formula	case	method	remark	isotropic component of the ⁹¹Zr hyperfine tensor [MHz]
monoclinic ZrO2	calcium substitutional on zirconium neighboring a tantalum substitutional on zirconium (Ca(Zr)–Ta(Zr)), charge -2, spin 1/2, about C1 symmetry, nucleus: Zr with 7 O at 2.07 to 2.27 Å, 3.46 Å from the atom with the most spin	r2SCAN on HSE06 geometries	hardly checked against measurements for such a metal; the isotropic part is numerically unsure by about 3 MHz; the isotropic part lacks core polarization; in a test radical the isotropic part was over 25% off the all-electron value	-4.21